Calculated properties

BiTiNbO6 (space group P1) by r2SCAN+rVV10 → heat of formation -2.7 eV atom⁻¹
Sr3CaHf4O12 (space group P4/mmm) by HSE06 → heat of formation -3.4 eV atom⁻¹
MnSiO3 (space group C2/c) by r2SCAN → heat of formation -2.6 eV atom⁻¹; vs observed: MnSiO3 (P-1): formation enthalpy = -2.624 eV/atom (298 K)
TbDy3Al8 (space group R3m) by r2SCAN → heat of formation -0.6 eV atom⁻¹
BaPt2P3 (space group P21/c) by r2SCAN → heat of formation -1.0 eV atom⁻¹
Nb3Ru4Zn (space group P4/mmm) by r2SCAN → heat of formation -0.3 eV atom⁻¹
Ca2Co2Br (space group P63/mmc) by r2SCAN → heat of formation -0.7 eV atom⁻¹
Hg4SiS6 (space group Cc) by r2SCAN+rVV10 → heat of formation -0.4 eV atom⁻¹
Mn6AlGe (space group P4/mmm) by r2SCAN → heat of formation -0.2 eV atom⁻¹
MgAuIn (space group F-43m) by r2SCAN → heat of formation -0.5 eV atom⁻¹
Ca2ScSbO6 (space group P21/c) by r2SCAN → heat of formation -3.0 eV atom⁻¹
CuCdAlTe3 (space group C2221) by r2SCAN+rVV10 → heat of formation -0.4 eV atom⁻¹
Y4AlSe3 (space group Pm-3m) by r2SCAN → heat of formation -1.6 eV atom⁻¹
Zr5Bi (space group Cmmm) by r2SCAN → heat of formation -0.2 eV atom⁻¹
TbPd5Ga2 (space group I4/mmm) by r2SCAN → heat of formation -0.8 eV atom⁻¹
CuHg3Se4 (space group I-42m) by r2SCAN+rVV10 → heat of formation -0.2 eV atom⁻¹